r2SCAN+rVV10 run on bare Cu(111) slab, reaction NMe3 → C3H8N* + H* (by C-H scission; NMe3 = trimethylamine), surface cell area 0.88 nm² (remark: this method missed its lab check on barriers) finished: activation barrier relative to the adsorbed state = 1.19 eV, transition-state energy relative to the separated reactants = 0.15 eV
PBEsol on r2SCAN+rVV10 geometries run on a free-standing (112) film of 8 cation layers cut from tetragonal (P42/nmc) Hf0.5Zr0.5O2, indexed on a 3.6 × 3.6 × 5.2 Å cell, Hf and Zr in alternate planes, at +1.5% biaxial strain, bare (remark: not checked against measurements; it may have no barrier to the lower form; only metastable) finished: surface energy per unit area (mean of both faces, relative to the equally strained crystal) = 1.6 J/m^2, E_rel (ref. bulk m-phase, P21/c, at zero strain) = 599.3 meV per cation, abs(E_vac(top face) − E_vac(bottom face)) = 0.00 eV
r2SCAN with HSE06 band edges run on C (Fd-3m, #227), substitutional aluminum, chemical potentials referenced to the elemental phases (remark: not converged with the cell's size; not checked against measurements) finished: E_form (E_F at midgap) = 6.42 eV, energetically most favorable charge state, Fermi level halfway between VBM and CBM = -1 e
DFT (r2SCAN) run on amorphous 1:1:2 indium-gallium-zinc oxide, In atom (neighbours O at 2.06, 2.08, 2.19 and 2.43 Å; nearest metal Zn at 3.11 Å; 2.04 Å from the defect) with the most spin in its sphere at an O vacancy (charge +1; the missing O was bonded to 1 In and 2 Zn; nearest metals Zn at 1.9 Å, In at 2.0 Å, Zn at 2.4 Å, Zn at 2.8 Å and In at 3.4 Å) (remark: a learned potential made the glass; this form is never the stable one in HSE06) finished: N_s↑ − N_s↓ in the atom's PAW sphere = 0.085 electrons, p contribution to the atom's net spin in its projector augmented-wave (PAW) sphere = 0.065 electrons, d component of the site-projected spin magnetisation (PAW sphere) = 0.005 electrons
DD-PBE0 run on nitrogen substituting for oxygen in amorphous indium zinc oxide with In:Zn = 1:5, fourfold oxygen site, Zn–O bonds of 1.93, 1.99, 2.04 and 2.07 Å before substitution, ε_F at the CBM, ½N2 and ½O2 as references (remark: a learned potential made the glass; not checked against measurements, and a related check on crystals missed; a single hole may be bound too weakly; one site in one model) finished: E_f (q = 0) = 4.95 eV
r2SCAN + Landauer transport run on fcc Ir(111) / 1 atomic plane of bcc W(110) / fcc Ir(111) junction, lowest layer named first, shared in-plane supercell holding 15:14:15 surface cells, peak strain 1.8%, angle between close-packed rows across the lower interface 11°, across the upper 11°, metal on the two sides in twinned orientations (remark: this method missed its lab check on sharp joins of pure metals; an idealized interface; a layer is distorted or partly rebuilt) finished: resistance-area product = 1.02 fΩ m², average probability of electron reflection = 65.8 %, areal Landauer conductance = 0.6434 ×10¹⁵ S/m²
DFT (LDA) run on La-substituted wurtzite Al0.83Sc0.17N (12.5% cation-site substitution), relaxed lattice parameters and positions (zero stress), one Al34Sc8La6N48 SQS, no configurational averaging finished: open-circuit longitudinal sound velocity along the c axis = 8.00 km s⁻¹
r2SCAN+rVV10 on rescaled r2SCAN geometries run on HfN (Fm-3m, #225), fluorine in an interstitial position, in equilibrium with HF and H2 at 1 bar each, compound phases excluded (remark: not checked against measurements) finished: log₁₀ c_eq (dissolved F atoms per host atom, T = 100 °C) = -42.7, log₁₀ c_eq (dissolved F atoms per host atom, T = 400 °C) = -26.0, log₁₀ c_eq (dissolved F atoms per host atom, T = 800 °C) = -18.2
HISS run on Si, substitutional scandium, M_tot = 0 μ_B at q = +1, M_tot = 1 μ_B at q = 0, metastable state at q = +1 (remark: from an extrapolated curve; such barriers missed their lab check, and real ones can be far lower) finished: non-radiative hole-capture barrier by Marcus theory, starting from charge state 0 = 0.04 eV
harmonic transition-state theory on r2SCAN+rVV10//rev-vdW-DF2 run on decomposition of surface-bound CH3C(CH)CH2 to surface-bound CH3C(CH)CH and hydrogen adatom on W(110) (remark: the same calculation in rev-vdW-DF2 missed its lab check on barriers) finished: log10 of the rate constant of the forward reaction in s⁻¹ at 200 °C = 11.3, log10 of the rate constant of the forward reaction in s⁻¹ at 300 °C = 11.7, log10 of the rate constant of the forward reaction in s⁻¹ at 400 °C = 12.0, log10 of the backward rate constant in site⁻¹ s⁻¹ at 300 °C and unit coverages = 4.9
transition-state theory on HSE06-D3(BJ)//r2SCAN+rVV10 run on amorphous SiO2 with 4.1×10¹⁴ OH/cm², reaction O-H* + Mo(NtBu)2(NMe2)2 → O-Mo(NtBu)2(NMe2)* + HNMe2 (Mo(NtBu)2(NMe2)2 = bis(tert-butylimido)bis(dimethylamido)molybdenum) at a full inhibitor layer of trimethoxy(propyl)silane (bound by Si(nPr)(OMe)3 + H* → SiC5H13O2* + CH4O; 2.8 per nm²), less one molecule per cell,, cell footprint 1.45 nm², gas pressure set to 10 Pa (remark: not checked against measurements; one patch of a glass that a learned potential made; the slab has a lower form; with estimated vibrations) finished: k_B T² d ln k/dT for the reaction from the adsorbed state at 250 °C = 0.90 eV, log10 k_fwd (k_fwd in s⁻¹, adsorbed reactant) at 250 °C = 1.3, log10 of the backward rate constant (s⁻¹) at 250 °C = 7.7, Arrhenius-form activation energy for release of the gaseous product from the surface at 250 °C = 0.84 eV, 250 °C desorption rate constant of the gaseous product, as log10(k/s⁻¹) = 11.5, lg of the reactive collision probability at the surface at 250 °C = -9.9
ωB97M-V//ωB97X-D3(BJ) run on the gas-phase dissociation MnI(CO)3⁻ → MnI(CO)2⁻ + CO (remark: not checked against measurements; the double hybrid and the other functionals disagree; spin-contaminated) finished: energy change on dissociation at 0 K = 0.89 eV